DFT results

compound; case; theory; remark; result
bare (100) face of W; one impact of a neutral 8 eV He atom, incident along the normal, on a line that passes 0.53 Å from W at the top and 1.73 Å from W 1.5 Å below the top, slab at 0 K, at the moment of the greatest force on the projectile; r2SCAN molecular dynamics; one trajectory, not a mean; "total force on the impinging particle 31.4 eV/Å; instantaneous distance of the projectile from the nearest tungsten atom 1.26 Å; projectile depth coordinate measured from the host's highest atom (positive into the solid) -1.12 Å; projectile kinetic energy 1.13 eV"
Si(100)-2×1 fully covered by H-Si-Si-H dimers; one impact of a neutral 25 eV Ar atom, incident along the normal, on a line that passes 1.92 Å from Si 1.2 Å below the top and 0.14 Å from Si 2.5 Å below the top, slab at 0 K, at the moment of the greatest force on the projectile; r2SCAN molecular dynamics; one trajectory, not a mean; "total force on the impinging particle 26.5 eV/Å; instantaneous distance of the projectile from the nearest silicon atom 1.60 Å; projectile kinetic energy 5.22 eV"